Simulation summary

| Crystal | Space group | System | Functional | Calculated widest gap near the Fermi level [eV] | Calculated gap between filled and empty levels [eV] |
|---|---|---|---|---|---|
| trigonal Cd7ZnS6Se2 | No. 156 | neutral vacancy on the Se sublattice (next to 4 Cd), 48-atom host supercell | PBEsol+D3(BJ) | 1.093 | 1.093 |